Simulation summary

1. α-Al₂O₃, Taᵢ, +1 charge state, S = 1, near-S₆ symmetry: PBEsol on HSE06 geometries combined contribution of all aluminum atoms to the net spin magnetisation 0.16 electrons, combined contribution of all oxygen atoms to the net spin magnetisation 0.60 electrons, combined contribution of all tantalum atoms to the net spin magnetisation 1.24 electrons
2. AlN, Zn(Al), charge q = +1, electron spin 1, symmetry ≈ Cs: r2SCAN on HSE06 geometries combined contribution of all aluminum atoms to the net spin magnetisation 0.01 electrons, combined contribution of all nitrogen atoms to the net spin magnetisation 1.88 electrons, combined contribution of all zinc atoms to the net spin magnetisation 0.11 electrons